compound, case, theory, remark, ¹⁷O quadrupole coupling C_Q (eQV_zz/h) [MHz], asymmetry η_Q of the quadrupole coupling tensor
InGaZnO4 (amorphous), "O atom (neighbours Ga at 1.82 Å (which has 4 O), Ga at 1.84 Å (4 O), Ga at 2.01 Å (5 O); 2.35 Å from the defect) at interstitial H (charge -1; as H on metal; nearest metals In at 1.7 Å, Ga at 1.9 Å, Ga at 2.9 Å, In at 3.4 Å and In at 3.5 Å)", LAK on r2SCAN geometries, such values missed their lab check; a learned potential made the glass; usually not the lowest form at this charge, 4.68, 0.66